Calculated properties

Calculations on O-site N (N(O)) in o-HfO2 (Pca21) (on the O site with 4 Hf neighbours at a mean 2.18 Å, net spin 0 μB at charge +5 and 1 μB at charge +4, in a metastable form at charge +5) with DD-r2SCAN (remark: it has rearranged away from the named sites; a lower electronic state was found; one charge is never the lowest (negative U); an unsure charge correction; a lower structure may be missing; such values missed their lab check) yield an emission width at 0 K (electron capture at charge +5) of 0.58 eV.